Computed values

r2SCAN predicts that Si diffusing along the Σ11 (113)[1-10] STGB of fcc Rh (remark: this method missed its lab check) has a relative energy of substitutional Si, referenced to the most stable Si state there of 0.00 eV, a ΔE(Si_Rh–V_Rh) vs. the lowest-energy Si configuration there of 1.39 eV and an E(Si interstitial or interstitialcy) − E(most stable Si state there) of 0.98 eV.
r2SCAN+rVV10 gives a C atom (in C2H6Ga; bonded to 3 H and Ga; one of 2 alike) of the adsorbed product of the step N-H* + GaMe3 → N-GaMe2* + CH4 on TiN(111) with a full NH adlayer extending the nitrogen sublattice (at a coverage of 1.08/nm²) (remark: an idealized termination; the product may have lower forms) a distance from C to its nearest bonded H neighbour of 1.09 angstrom, a maximum C–H bond length of 1.10 angstrom, a length of the C–Ga bond of 2.00 angstrom and a z coordinate relative to the highest non-hydrogen atom of the slab without adsorbate of 2.8 angstrom.
r2SCAN gives the point defect Pd_Zr in monoclinic ZrO2 [#14] (μ_tot(q = +2) = 2 μB, μ_tot(q = +1) = 1 μB, q = +1 in a metastable atomic configuration) (remark: the same atoms are lower as another defect; one charge would lose its carrier to a band) a generalised configuration coordinate offset ΔQ between the +2 and +1 charge states of 1.95 amu^½ Å and a maximum atomic displacement between charge states +2 and +1 of 0.13 angstrom.
r2SCAN gives the point defect Mn_Ga in GaP (total magnetic moment 4 μB for q = 0 and 5 μB for q = -1) (remark: this method missed its lab check) an ε(0/-1) − Ev of 0.28 eV and an Ec − ε(0/-1) of 1.56 eV. Measurements on GaP (F-43m) find a defect level above the valence band of 0.38775 eV (for Mn, acceptor, infrared absorption) and a defect level above the valence band of 400 meV, or 0.4 eV (for Mn, acceptor, Mn3+ (d4)).
r2SCAN+rVV10 gives one Sc atom on defect-free freestanding single-layer InSe (remark: this method missed its lab check; a lower state that displaces an atom of the sheet isn't counted) an adsorption energy at the most stable site, relative to the isolated atom (positive = bound) of 3.18 eV and an energy relative to bulk Sc at its deepest site of 1.02 eV.
HISS gives the point defect Ni_La in hexagonal La2O3 (total magnetic moment 1 μB for q = -2 and 0 μB for q = -3) (remark: it has rearranged away from the named sites; a lower electronic state was found; such values missed their lab check) a vertical photoionization energy for electron emission from charge state -3 of 1.86 eV.
binary-encounter-Bethe (BEB) theory on G0W0 levels//ωB97X-D3(BJ) gives gaseous SiBr(NMe2)3 (name: bromotris(dimethylamino)silane) (remark: not checked against measurements) an electron energy E_max at peak ionization cross section of 70 eV.
r2SCAN gives Ge at an Cu site in a-Cu50Ta50 (sample mean, one value per site) (remark: this method missed its lab check; a learned potential made the glass; only 1 site gave a value; sites were chosen for an easy hop of the host's atom) a Q − Q_self for the vacancy hop, with Cu as the self-diffusing atom (barrier difference less binding) of 0.26 eV.
PBE0-D3(BJ)//ωB97X-D3(BJ) gives the gas-phase reaction Ta(CH3)3(NH2)Cl + NH3 → Ta(CH3)3(NH2)2 + HCl (remark: the same calculation in ωB97M-V missed its lab check on transition metals' reaction enthalpies) an enthalpy change from reactants to products at 298 K of 90.4 kJ mol⁻¹.
HSE06+D3(BJ)//r2SCAN+rVV10 gives a 6-atom Pd cluster on monolayer 1T-HfS2 (lowest form found, unreacted with the surface) (remark: the same calculation in r2SCAN+rVV10 missed its lab check; a larger cell may hold a lower, longer shape) a cluster binding energy per atom vs. separated adatoms on the surface (positive = bound) of -0.29 eV and a binding energy per atom relative to free atoms (positive = bound) of 2.98 eV.
r2SCAN predicts that fcc Al Σ3(112)[1-10] symmetrical tilt grain boundary with Zr solute (one impurity atom per 0.78 nm²) (remark: only its sign was checked against measurements; may depend on the cell's size) has a change in Griffith work of interfacial separation per solute atom (Rice-Wang, negative if embrittling), solute kept at the site where cleavage finds it of 0.89 eV and a change in work of separation per area, solute retained at the site exposed by cleavage of 0.18 J m-2.
RPBE//rev-vdW-DF2 gives the reaction Hf(NH3)I2* → HfI2* + NH3* on Hf/N-terminated HfN(100) an activation barrier relative to the adsorbed reactant of 0.73 eV.